Computed values

reduced-density amorphous InGaZnO4 (ρ = 4.75 g cm⁻³), O atom (bonded to 1 In, 1 Ga and 1 Zn; 2.69 Å from the defect) at interstitial H (charge -1; as a hydroxyl; nearest metals Ga at 2.4 Å, In at 2.5 Å, In at 2.6 Å, In at 2.8 Å and Ga at 3.0 Å) by HSE06 on r2SCAN geometries (remark: such values missed their lab check; a learned potential made the glass; it may ionize in a larger cell; metals trap two of the electrons, and in HSE06 such forms are almost never as stable as charge +1; the sign means little, as η is near 1) -> quadrupole coupling C_Q of ¹⁷O -5.42 MHz